Calculated properties

Crystal	Space group	Case	Method	Remark	Result
Co_4 cluster on the clean IrO2(110) surface	-	lowest-energy structure found, unreacted with the surface	RPBE	the same calculation in r2SCAN+rVV10 missed its lab check; may include a change of the surface itself; the thin slab distorts	binding energy per atom against isolated adatoms (positive if bound) 0.52 eV
α-Ga2O3	R-3c	Fe on Ga's site, charge +2, 3 unpaired electrons, no free-carrier scattering, 1e20 defects/cm³	PBEsol (partly with r2SCAN force constants) + T-matrix and Boltzmann transport	the same calculation in r2SCAN missed its lab check on dopants that give free carriers; the defect's scattering is probably a little low; leaves out scattering by the defect's spin or reorientation	mean phonon-defect scattering rate (1.5 THz) 1.7 ns⁻¹; mean phonon-defect scattering rate (2 THz) 7.0 ns⁻¹; mean phonon-defect scattering rate (3 THz) 91 ns⁻¹; mean phonon-defect scattering rate (4 THz) 66 ns⁻¹; mean phonon-defect scattering rate (6 THz) 90 ns⁻¹; mean phonon-defect scattering rate (8 THz) 110 ns⁻¹
monoclinic ZrO2	-	Se substitutional on O, charge -1, spin 1/2, on the O site with 3 Zr at a mean 2.09 Å, about C1 symmetry, nucleus: Zr with 7 O at 2.06 to 2.31 Å, 5.59 Å from the atom with the most spin	HSE	hardly checked against measurements for such a metal; the orbital term is left out, and may be large; the isotropic part lacks core polarization	axial ⁹¹Zr hyperfine coupling b (A∥ = a + 2b) 0.28 MHz
subsurface interstitial S under the Si-terminated tetragonal WSi2(112) surface	-	1.2 S atoms/nm², most stable site 2.15 to 4.3 Å deep	rev-vdW-DF2	metastable, as a structure with a displaced host atom lies over 1 eV lower	vibrational frequency of S in the fixed host (lowest of three modes) 294 cm⁻¹; vibrational frequency of S in the fixed host (middle of three modes) 377 cm⁻¹; vibrational frequency of S in the fixed host (highest of three modes) 508 cm⁻¹
hydroxylated α-Al2O3(0001) substrate with 5.1 × 10¹⁴ terminal and 5.1 × 10¹⁴ bridging OH groups per cm²	-	Cl atom (no bond to the surface; accepting 3 H bonds from O) of reacted HCl (split into Cl (with no bond to the surface) and H (on O)), surface coverage 0.73 nm⁻²	HSE06 ΔSCF on r2SCAN+rVV10 geometries	its lab check passed, but had no case like this; other products may be lower	core-level Cl 2p3/2 binding energy (from the vacuum level of the adsorbate-free surface, calibrated to one measured line) 204.34 eV
OH(ads) on F-precovered Rh(111) with an F areal density of 9.9 × 10^14 cm⁻²	-	supercell area of 1.01 nm²	rev-vdW-DF2	-	net Bader charge on the adsorbate -0.25 e; work function change on adsorption -0.18 eV; highest harmonic wavenumber of the adsorbate 3004 cm-1
Pd diffusion along the Rh(111)/Al-terminated α-Al2O3(0001) coincidence interface	-	domain-matched at 3:1 surface unit cells, 30° twist, Al2O3 carrying strains of -2.2% and -2.2%	GGA-PBEsol	the same calculation in r2SCAN missed its lab check; an idealized interface; the cell's two interfaces act on each other across the thin layer	energy of the substitutional Pd above the most stable state of Pd there 0.00 eV; energy of the pair of substitutional Pd and a vacancy on Rh sites above the most stable state of Pd there 0.98 eV
rutile (TiO2)	-	Ni substitutional on Ti, defect charge +1, electron spin 1/2, point symmetry ~C1	HSE	this charge is never the stable one; the ground state is unsure	net spin on all the Ni atoms -0.03 electrons; net spin on all the O atoms 1.07 electrons; net spin on all the Ti atoms -0.04 electrons
polar orthorhombic HfO2 (space group 29) with cation-site La at 6.25% and compensating O vacancies on 1.56% of the O sublattice	-	biaxially strained (0%) (111) film, single Hf30La2O63 SQS, coherent polarization reversal through the tetragonal structure	HSE06 on r2SCAN+rVV10 geometries	the tetragonal structure is distorted	computed band gap (at the transition state) 5.83 eV
substitutional Mg impurity at a lattice site 0.3 Å beneath the (10-11) surface of Ru	-	-	rev-vdW-DF2	this method missed its lab check on pure metals	substitution energy (Mg taken from solid Mg, Ru returned to solid Ru) -0.81 eV; segregation energy (from the like site 4.4 Å deep, negative if this site is favored) -1.43 eV
transition state of the gas-phase ligand exchange NiCl2 + Si(CH3)3(N(CH3)2) → Ni(N(CH3)2)Cl + SiCl(CH3)3	-	triplet channel	ωB97X-D3(BJ)	-	Si-Cl distance (forming bond) 2.25 Å; Si-Cl Mayer bond order (forming bond) 0.73
cluster of 3 Rh atoms on the bare monoclinic WO3(001) surface	-	lowest-energy flat-lying configuration	r2SCAN+rVV10	the flat form isn't level	shortest Rh-Rh distance within the cluster 2.39 Å; shortest distance to a surface O atom 2.01 Å; net Bader charge on the cluster 1.26 e; net Hirshfeld spin moment on the cluster 2.0 μB; adhesion energy against the free cluster frozen in this shape (positive if bound) 5.23 eV
cubic diamond (C)	-	complex formed by a substitutional Si dopant and a substitutional N dopant, charge -1, Cs symmetry, local vibrational mode: the 2nd highest of 2	r²SCAN	-	share of the mode's kinetic energy (on the defect's N) 0.37; share of the mode's kinetic energy (on a C 1.38 Å from the defect's N, the higher in share of 2 such) 0.16; share of the mode's kinetic energy (on a C 1.38 Å from the defect's N, the lower in share of 2 such) 0.12; share of the mode's kinetic energy (on the defect's Si) 0.05; angle of the motion from a ⟨100⟩ direction (for the defect's N) 20 degrees
α-cristobalite SiO2(101) with 4.9 single silanols per nm²	-	band of the torsion of OH bonded to Si (one mode per cell) at the reacting site after the step B-O-H* + HfCl4 → B-O-HfCl3* + HCl (earlier: BCl3 binds at O-H and loses Cl as HCl, then H2O replaces the grafted group's Cl with OH, releasing HCl (twice)), 1.6 nm² cell	rev-vdW-DF2	such values missed their lab check in r2SCAN+rVV10; the product may have lower forms	harmonic wavenumber 756 cm-1
Ge(111) surface with each top-layer Ge bonded to one Cl, after 0.8 O/nm² are adsorbed	-	1.25 nm² supercell	r2SCAN+rVV10	a rebuilt layer, which a real surface needn't reach	mean Bader charge before the modification (surface Ge bonded to 1 O of the added atoms) 0.26 e; mean Bader charge after the modification (surface Ge bonded to 1 O of the added atoms) 0.89 e; mean length of the intact back bonds to Ge before the modification (surface Ge bonded to 1 O of the added atoms) 2.439 Å; mean length of the intact back bonds to Ge after the modification (surface Ge bonded to 1 O of the added atoms) 2.421 Å
reaction MoHCp2* → MoH(Cp)* + (Cp)* on Mo(111)	-	-	r2SCAN+rVV10//rev-vdW-DF2	the same calculation in rev-vdW-DF2 missed its lab check; an adsorbate's ring lies on the surface, and has nearly left its metal	activation barrier from the adsorbed reactant 0.35 eV
sublimation Na3(C7H18NSi)3(s) → Na3(C7H18NSi)3(g) (C7H18NSi has SMILES CC(C)(C)[N-][Si](C)(C)C)	-	molecular crystal, P-1, Z = 2 (primitive cell), ordered model of the disordered structure	PBE0-D4//rev-vdW-DF2	the same calculation in rev-vdW-DF2 missed its lab check on differences between like compounds	static sublimation energy (no vibrations) 144.5 kJ/mol; sublimation enthalpy at 298 K (estimated as the static energy minus 2RT) 139.5 kJ/mol; D4 dispersion part of the static sublimation energy 149.7 kJ/mol
surface reaction Ir(CH2CHCH2)* → Ir(CH2CHCH)* + H* over IrSi(011), Si-terminated, axes b < a < c, with a preadsorbed Si density of 15.3 per nm²	-	supercell area of 1.57 nm²	harmonic transition-state theory on r2SCAN+rVV10//rev-vdW-DF2	the same calculation in rev-vdW-DF2 missed its lab check on clean surfaces' barriers; the surface itself rearranges; an adsorbed state may be short-lived; the layer is metastable	log10 of the forward rate constant in s⁻¹ (200 °C) -11.9; log10 of the forward rate constant in s⁻¹ (300 °C) -7.6; log10 of the forward rate constant in s⁻¹ (400 °C) -4.5
the transition state of the gas-phase protolysis MoCl3F2 + HF → MoCl2F3 + HCl	-	doublet path	ωB97X-D3(BJ)	-	magnitude of the imaginary frequency 618 cm-1; total Hirshfeld charge on the first reactant's atoms 0.10 e; net spin population on the first reactant's atoms 0.97
(100)-oriented Si0.5Ge0.5 with a 2×1 surface whose dimer atoms each carry one Cl	-	etch step (*Si)SiCl3 + HCl(g) → *SiH + SiCl4(g) (HCl breaking the last Si-Si back bond; once the site has reacted with 2 HCl), 1.22 nm² cell, at the silicon atom that initially has bonds of 2.04, 2.04 and 2.04 Å to chlorine and 2.38 Å to silicon and loses the 2.38 Å bond	HSE06-D3(BJ)//r2SCAN+rVV10 with a ωB97M-V cluster correction	r2SCAN+rVV10 missed its lab check on barriers; a higher saddle may lie on the way; a lower path may exist; includes the strain of a crowded layer; may include the relief of strain in an etched pit; one random arrangement of the alloy	reverse barrier (from the adsorbed products) 3.74 eV
reactant complex (RC) of the protolysis Sn(CH3)2(OH)2(g) + H2O(g) → Sn(CH3)(OH)3(g) + CH4(g)	-	singlet state	r2SCAN-D4//ωB97X-D3(BJ)	not checked against measurements	enthalpy at 298 K relative to the separated reactants -35.1 kJ/mol
reaction Co(tmeda)(C2H5)Cl* → Co(tmeda)(C2H4)Cl* + H* on Co(0001)	-	tmeda: tetramethylethylenediamine	r2SCAN+rVV10//rev-vdW-DF2	this method puts whole depositions too far uphill; a bond is so stretched that an adsorbate may be little more than its pieces; its magnetic state may differ from rev-vdW-DF2's	reaction energy (each species adsorbed separately) -0.64 eV
aqueous cleavage of the Ge-H bond of GeH3-H by F⁻ with NH4⁺	-	explicit solvation by 3 extra waters, 1 molar etchant in preassociated form, direct channel, not via an adduct	ωB97M-V/C-PCM//B3LYP-D4	this method missed its lab check	Gibbs energy of the reactant complex relative to the separated reactants (25 °C) 39.8 kJ/mol; Gibbs energy of the transition state relative to the separated reactants (Ge-F forms, Ge-H breaks and H transfer, 25 °C) 149.3 kJ/mol; Gibbs energy of the product complex relative to the separated reactants (25 °C) 37.1 kJ/mol
gas-phase ion-pair formation e⁻ + Co(C2Me2)(CO)2(NO) → Co(CO)2(NO)⁻ + MeC≡CMe⁺ + e⁻	-	C2Me2: 2-butyne	B2GP-PLYP-D3(BJ)//ωB97X-D3(BJ)	not checked against measurements	thermochemical threshold energy at 0 K 8.83 eV
BN	F-43m	complex formed by a Si substitutional on B and a Si substitutional on B, charge 0, atom: B with 4 N at 1.57 to 1.58 Å, 2.4 Å from the defect	PBEsol ΔSCF on r2SCAN geometries	such values missed their lab check, which had only other elements	core-level B 1s binding-energy shift (relative to the perfect crystal) 0.20 eV
Al/Si co-doped ZrO2 (6.25/3.12 cat.%, antipolar o-phase, Pbca) with 1.56% of its O sites vacant for charge balance	-	fully relaxed, single Zr29Al2SiO63 SQS	GGA-PBEsol	not checked against measurements	computed band gap (counting any defect levels) 3.52 eV
Si(111), with one OH on each top Si atom	-	ordered monolayer of the silanetriol C8H20O3Si (O-H* + R-Si(OH)3 → O-Si(OH)2R* + H2O, R = octyl), 3.13 molecules/nm², 2 per cell	rev-vdW-DF2	not checked against measurements; the silanes aren't cross-linked	reaction energy per molecule (from the uncoated surface and the gas, negative if favourable) -1.64 eV; reaction energy per area (from the uncoated surface and the gas, negative if favourable) -5.1 eV/nm²
wurtzite BeO	P63mc	complex formed by a vacancy on the Be sublattice and a Mg substitutional on Be, most stable configuration on the diffusion path	r²SCAN	a rival form or path lies close; not checked against measurements	lowest principal value of the elastic dipole (positive if it expands the crystal) (charge -2, Fermi level at the valence band top) 8.9 eV; middle principal value of the elastic dipole (positive if it expands the crystal) (charge -2, Fermi level at the valence band top) 24.2 eV; highest principal value of the elastic dipole (positive if it expands the crystal) (charge -2, Fermi level at the valence band top) 24.4 eV
bare Ir(111)	-	band of the O-H stretch of OH bonded to two Ir (one mode per cell) at the reacting site before the step OH* → O* + H* (earlier: OH is adsorbed alone), 1.0 nm² cell	rev-vdW-DF2	such values missed their lab check in r2SCAN+rVV10	harmonic wavenumber 3489 cm-1
YAl3N4	Cm	Pt substitutional on Al, ordered compound, not a random alloy, Wyckoff site 2a, 4 × N at d_avg = 1.95 Å	G0W0@r2SCAN + r2SCAN relaxation energies	spin-orbit coupling matters here, and is left out; less sure for a partly filled d or f shell; the host's gap may be too narrow; not converged with the cell's size; not checked against measurements	transition level above valence band (+2/+1) 0.84 eV; transition level above valence band (+1/0) 1.17 eV; transition level above valence band (0/-1) 1.90 eV
bilayer of α-In2Se3-type In2S3, top layer fourfold side down and bottom layer fourfold side up, sliding from AcBbA BcCaB to AcBbA CaAbC stacking	-	biaxial strain of +2%, stacking sequence read from the bottom up, capital letters denote anions	optB86b-vdW	not checked against measurements	2D elastic constant C11 of one layer 68.0 N/m; 2D elastic constant C12 of one layer 26.6 N/m
a free-standing (101) film of 6 cation layers cut from rutile (P42/mnm) GeO2	-	2×1 cell, with 2 × (O replaced by NH) on each face per 46 Å² cell	r2SCAN+rVV10	not checked against measurements	surface stress along the cell's 8.81 Å edge (positive if tensile) -5.32 N/m; surface stress perpendicular to the cell's 8.81 Å edge (positive if tensile) -2.10 N/m; magnitude of the shear surface stress along the cell's 8.81 Å edge 0.02 N/m